First-principles data

According to HSE06, a neutral Ga-site vacancy (site 2 of 4) in Y₂AgGa₉ (P4/mmm) (24-site supercell) has a density of states within about 0.4 eV of the Fermi level of 0.318 states/eV per atom.
At the r2SCAN+D3(BJ)-ATM level, As substituting for S (next to 3 Cu and 1 Ge) in Cu2GeS3 (Imm2) (1 in 15) shows a density of states within about 0.4 eV of the Fermi level of 0.198 states/eV per atom.
At the r2SCAN-L level, Au substituting for Pt in Ca2Pt3Sn (R-3m) (1 in 12) shows a density of states within about 0.4 eV of the Fermi level of 0.439 states/eV per atom.
According to HSE06, C substituting for N (site 2 of 2) in Hf₅N₄ (R3̄m) (substitution level 1/16) has a density of states within about 0.4 eV of the Fermi level of 0.340 states/eV per atom.
According to HSE12s, Rh substituting for Al (site 2 of 2) in D022 vanadium trialuminide (I4/mmm) (substitution level 1/27) has a density of states within about 0.4 eV of the Fermi level of 0.352 states/eV per atom.
According to HSE06, As substituting for Sb in Ba₂MgSbO₆ (Fm3̄m) (substitution level 1/4) has a density of states within about 0.4 eV of the Fermi level of 0.521 states/eV per atom.
According to TM, As substituting for Al (next to 1 N) in Al8C3N4 (R-3m) (1 in 24) has a density of states within about 0.4 eV of the Fermi level of 0.129 states/eV per atom.
According to r2SCAN+SOC, Zr substituting for Nb in Nb₃Mo₅ (Im3̄m) (substitution level 1/12) has a density of states within about 0.4 eV of the Fermi level of 0.573 states/eV per atom.
At the HSE06 level, Hf₃Zr₃C₄N₂ (P3̄m1) shows a density of states within about 0.4 eV of the Fermi level of 0.151 states/eV per atom.
According to rVV10, HfZr₃STe₇ (P3m1) has a density of states within about 0.4 eV of the Fermi level of 0.319 states/eV per atom.
At the PBEsol level, a neutral Rh-on-Sn antisite in LaRhNiSnSb (P4/nmm) (30-atom cell) shows a density of states within about 0.4 eV of the Fermi level of 0.709 states/eV per atom.
At the rev-vdW-DF2 level, Al substituting for Sn (site 1 of 4) in SrY₂Sn₉ (P4/mmm) (substitution level 1/18) shows a density of states within about 0.4 eV of the Fermi level of 0.464 states/eV per atom.
According to PBEsol, Cd substituting for In in Cu₆InO₈ (Fm3̄m) (substitution level 1/4) has a density of states within about 0.4 eV of the Fermi level of 0.459 states/eV per atom.
At the r2SCAN+D3(BJ) level, Sc5Ge2Te2 (Cmce) shows a density of states within about 0.4 eV of the Fermi level of 0.772 states/eV per atom.
At the LDA level, LaSc₂NO₂ (P3̄m1) shows a density of states within about 0.4 eV of the Fermi level of 0.257 states/eV per atom.
At the r²SCAN level, ZrFe₄SiGe (Cmmm) shows a density of states within about 0.4 eV of the Fermi level of 0.652 states/eV per atom, a spin polarisation near the Fermi level of -26.37 % and a largest spin moment on one atom of 2.616 μB.